| formula | symmetry | functional | valence-band spin splitting Δv [meV] | valence-band linear Rashba/Dresselhaus spin-splitting coefficient [eV Å] | spin splitting of the conduction band [meV] | spin-splitting strength α in the conduction band [eV Å] |
|---|---|---|---|---|---|---|
| NaTl4Br5 | Immm | r2SCAN + spin-orbit coupling | 0.00 | 0.00 | 0.00 | 0.00 |